First-principles data

Compound; Symmetry; System; Functional; Remark; Result; measured
Li2NbBiO6; R3; +1.2% biaxial strain in the (0001) plane; PBEsol; -; volume 12 Å³/atom; -
GeSi3; C2/m, #12; at a pressure of 2 GPa; r²SCAN; -; "d_max from Ge to its first coordination shell 2.422 angstrom; ΔV/V0 -2.075 %"; -
chalcopyrite CGSe; -; under biaxial strain of +1.5% in the (001) plane; PBE; without LO-TO splitting; top zone-centre optical mode 224 cm⁻¹; unstrained CuGaSe2 (chalcopyrite, I-42d): highest zone-centre phonon 273 cm⁻¹ (single crystal, E mode, Raman)
Ta4ZrC5; R-3m, #166; under biaxial strain of +1.5% in the (0001) plane; PBEsol; -; "D(E) averaged from about 0.2 eV below to about 0.2 eV above EF 0.277 states/eV per atom; total energy per atom referenced to zero strain 8.932 meV atom⁻¹; direction-averaged in-plane stress σip (positive for tension) 8.712 GPa"; -
TiZrBa2O6; P4/mmm, #123; uniaxially strained by -1.6% along [001]; PET-OMAD-S (machine-learned potential); -; volume 13 Å³/atom; -
Cd2SSe; -; two-dimensional (2D) nanosheet; LAK; -; hole effective mass (harmonic mean over directions) 0.279 m_0; -
hafnium zirconate; P2_1/m, #11; under +6.75% shear between [100] and [010]; PBE; -; "total energy per atom referenced to zero strain 8.807 meV atom⁻¹; shear component of the stress tensor 3.517 GPa"; -
zinc-blende InSb; F-43m; -; MS2; -; "hardness (Vickers, empirical estimate) 2.782 GPa; polycrystalline longitudinal sound velocity 3.445 km s⁻¹; polycrystalline transverse sound velocity 1.804 km s⁻¹; θD from elastic constants 184.2 K"; Knoop hardness 223 kgf/mm² (zincblende, 300 K), longitudinal speed of sound 3.66 km/s (298 K), transverse speed of sound 1.91 km/s (293 K), Debye temperature 206 K (zinc blende, average value)
Ge4S2SeTe; Pm, #6; -; LDA; -; hole effective mass (harmonic mean over directions) 0.337 m_0; -
germanium(II) selenide; -; two-dimensional (2D) nanosheet, under an in-plane biaxial strain of +1.5%; PBEsol; -; "average distance from each atom to its closest neighbor 2.500 angstrom; thickness excluding van der Waals radii 2.606 angstrom; minimum first-shell coordination distance d_min of Se 2.500 angstrom; d_max from Se to its first coordination shell 2.673 angstrom"; -
InAuPd2; Fm-3m, #225; -; LDA; -; "D(E) averaged from about 0.2 eV below to about 0.2 eV above EF 0.371 states/eV per atom; average electron speed at the Fermi level 9.174 10⁵ m/s"; -
ZrSiN2O; Cc, #9; in the unit cell of GeSiN2O; PBEsol; -; hole effective mass (harmonic mean over directions) 1.159 m_0; -